First-principles data

When Ca-doped monoclinic HfO2 (P21/c) with 3.12% of cation sites doped, charge-compensating O vacancies on 1.56% of O sites and uncompensated O vacancies on a further 1.56% (zero pressure, one Hf31CaO62 SQS) is calculated with r²SCAN+rVV10, the mean bond distance of O to its bonded neighbours is 2.126 Å. When Er-doped tetragonal (P42/nmc) Hf0.5Zr0.5O2 with Er on 6.25% of cation sites and compensating vacancies on 1.56% of O sites (in-plane lattice fixed to the polar phase's (001) plane at -2% biaxial strain, most stable orientation of this phase, one Hf15Zr15Er2O63 special quasirandom structure) is calculated with r²SCAN+rVV10, the mean bond distance of O to its bonded neighbours is 2.150 Å.